r2SCAN+rVV10 gives a vacuum-separated HfO<sub>2</sub> (010) slab containing 6 cation planes and constructed from the non-centrosymmetric orthorhombic structure (space group Pca2_1) (polar axis c, with 2 NH3 taken up on each face per 26 Å² cell) (remark: not checked against measurements; the bare film is only metastable) a binding energy per adsorbed NH<sub>3</sub> relative to the pristine film (negative for favorable binding) of -1.492 eV.
LDA on r2SCAN+rVV10 geometries gives a vacuum-separated Hf<sub>0.5</sub>Zr<sub>0.5</sub>O<sub>2</sub> (101) slab containing 8 cation planes and constructed from the non-centrosymmetric orthorhombic structure (space group Pca2_1) (polar axis c, Hf and Zr in alternate planes, with 1 × (O added as a peroxide) on each face per 37 Å² cell) (remark: not checked against measurements; includes the effect of the field from its faces' net charge; the bare film is only metastable; it may have no barrier to the lower form; only metastable) a surface peroxide formation energy E<sub>f</sub> per extra O atom (bare slab reference, O<sub>2</sub> reservoir, negative if favorable) of -0.813 eV.
LDA on r2SCAN+rVV10 geometries gives a vacuum-separated ZrO<sub>2</sub> (001) slab containing 6 cation planes and constructed from the non-centrosymmetric orthorhombic structure (space group Pca2_1) (polar axis c, with 2 × (OH⁻ added on the positive face and H⁺ added on the negative face) per 27 Å² cell, faces named by its polarization as cut) (remark: not checked against measurements; the film left that phase as it relaxed, and what it became depends on the search; rough, as the bare film leaves this phase) a ΔE per surface charge pair added by H<sub>2</sub>O uptake, vs. the bare slab (negative if favorable) of -2.466 eV.